Calculated properties

Sn4In8Cd3CoAs16 [I-4m2] | HSE | calculated E_gap: 0.6 eV
Pd6MgSb [P4/mmm], (101) face | r²SCAN | surface energy γ: 1.4 J/m2
Ca4CdO5 [I4/m] | r²SCAN | K0: 122 GPa
Rb4OI [P4/nmm] | r²SCAN+rVV10 | ρ_calc: 3.00 g/cm^3 | decomposition energy (negative if stable): 33 meV/atom | E_coh per atom: 2.40 eV atom⁻¹ | DOS(EF): 0.23 per eV per atom
Sn15Be16TcAs32 [P-4], (111) face | r²SCAN (remark: may be polar) | surface energy γ: 0.8 J/m2
Sr2RuNbO6 [P4/mbm], neutral O vacancy | r²SCAN | net magnetic moment of the vacancy supercell relative to the pristine supercell: -0.14 Bohr magnetons
SnInSrH [P3m1], (10-12) face | r²SCAN+rVV10 (remark: may be polar) | surface energy γ: 0.8 J/m2
HfTiO4 [P21212], interstitial Cl | the study of a defect (r²SCAN, against HSE06's band edges) | ΔEf of the defect at midgap under optimal growth conditions for its formation: 5.47 eV | ΔEf of the interstitial (EF at mid-gap, μ of the pure element): 4.27 eV
Ag9Mg3Ca2 [C222] | r²SCAN | G-modulus: 22 GPa | Young's modulus: 61 GPa
PaMg3N4 [P2/c] | r²SCAN | maximum local moment m_max: 0.23 Bohr magnetons | magnetization: 0.12 T | absolute spin polarisation at the Fermi level: 56 % | E(lowest non-FM order) − E(FM): 4 meV per magnetic atom
VIn3O6 [R-3] | r²SCAN | G-modulus: 67 GPa | Young's modulus: 179 GPa
Y6SbSe4 [Cmcm] | r²SCAN+rVV10 | calculated E_gap: 0.0 eV
SnCdAu2 [P2_1/m], (011) face | r²SCAN | surface energy γ: 0.6 J/m2
Fe4AlGe [P3m1] | r²SCAN | ρ_calc: 7.28 g/cm^3 | decomposition energy (negative if stable): 100 meV/atom | E_coh per atom: 4.40 eV atom⁻¹ | DOS(EF): 0.84 per eV per atom
Pd3Mn2 [I4/mmm] | r²SCAN | maximum local moment m_max: 4.09 Bohr magnetons | magnetization: 0.00 T | absolute spin polarisation at the Fermi level: 0.00 % | E(lowest non-FM order) − E(FM): -149 meV per magnetic atom [expt.: Pd3Mn2 (phase not stated): ordered moment 4.3 μB (for Mn, neutron diffraction)]
Tl5Gd3 [Cmcm] | r²SCAN | K0: 59 GPa
Na4SiO4 [P-1] | r²SCAN+rVV10 | ρ_calc: 2.72 g/cm^3 | decomposition energy (negative if stable): -73 meV/atom | E_coh per atom: 4.61 eV atom⁻¹ [expt.: density 2.5 g/cm³]
FeSi-type RuGe | r²SCAN | total magnetic moment per atom: 0.0 μ_B/atom
spinel MgLu2Se4 | r²SCAN+rVV10 | G-modulus: 22 GPa | Young's modulus: 60 GPa
CoHfAs [Pnma] | GGA-PBEsol | V/N: 14 Å^3/atom
TlAg7P8O28 [P1] | r²SCAN | formation energy: -1.6 eV atom⁻¹
SnZn2O4 [P4_122] | r²SCAN | G-modulus: 65 GPa | Young's modulus: 172 GPa
ordered Sr2Ge0.125Si0.875O4 [P1] | r²SCAN0 | calculated E_gap: 7.5 eV
Ga3CoMg2 [P6_3/mmc] | r²SCAN (remark: the magnetic order is undecided) | total magnetic moment per atom: 0.1 μ_B/atom